Calculated properties

r²SCAN shifted to the HSE06 gap predicts that tetragonal Cs₄Sr₃F₁₀ (I4/mmm) has a refractive index at long wavelengths of 1.47, an electronic permittivity of 2.17, a refractive index at 589 nm of 1.48, a birefringence at long wavelengths of 0.002, a birefringence at 589 nm of 0.003 and a Abbe number of 85.

r²SCAN+rVV10 shifted to the HSE06 gap gives triclinic C₁₂H₈Cl₂N₂O₅ (P1̄) a refractive index at long wavelengths of 1.83, an electronic permittivity of 3.36, a refractive index at 589 nm of 1.90, a birefringence at long wavelengths of 0.479, a birefringence at 589 nm of 0.546 and an onset of direct absorption at 1 per μm of 3.40 eV.

r²SCAN+rVV10 shifted to the HSE06 gap gives C14H24N6Rb2 (P-1) a refractive index at long wavelengths of 1.94, an electronic permittivity of 3.77, a refractive index at 589 nm of 1.96, a birefringence at long wavelengths of 0.673, a birefringence at 589 nm of 0.728 and an onset of direct absorption at 1 per μm of 1.37 eV.

r²SCAN+rVV10 shifted to the HSE06 gap predicts that monoclinic Tl₂Sc₂NpS₆ (C2/m) has a refractive index at long wavelengths of 2.55, an electronic permittivity of 6.52, a refractive index at 589 nm of 2.77, a birefringence at long wavelengths of 0.051, a birefringence at 589 nm of 0.099 and an onset of direct absorption at 1 per μm of 2.43 eV.

r²SCAN+rVV10 shifted to the HSE06 gap predicts that monoclinic CdAl₂Br₈ (C2/m) has a refractive index at long wavelengths of 1.83, an electronic permittivity of 3.33, a refractive index at 589 nm of 1.86, a birefringence at long wavelengths of 0.052, a birefringence at 589 nm of 0.057 and a Abbe number of 31.

r²SCAN shifted to the HSE06 gap gives Mg4V2O9 (P-3c1) a refractive index at long wavelengths of 2.18, an electronic permittivity of 4.74, a refractive index at 589 nm of 2.28, a birefringence at long wavelengths of 0.073, a birefringence at 589 nm of 0.085 and a Abbe number of 15.

r²SCAN shifted to the HSE06 gap + SOC gives MgIrTlH6 (P312) a refractive index at long wavelengths of 2.24, an electronic permittivity of 5.02, a refractive index at 589 nm of 2.36, a birefringence at long wavelengths of 0.168, a birefringence at 589 nm of 0.207 and an onset of direct absorption at 1 per μm of 3.46 eV.

r²SCAN shifted to the HSE06 gap + SOC predicts that orthorhombic Cs₂MgI₃Br (Immm) has a refractive index at long wavelengths of 1.84, an electronic permittivity of 3.40, a refractive index at 589 nm of 1.89, a birefringence at long wavelengths of 0.036, a birefringence at 589 nm of 0.045 and a Abbe number of 24.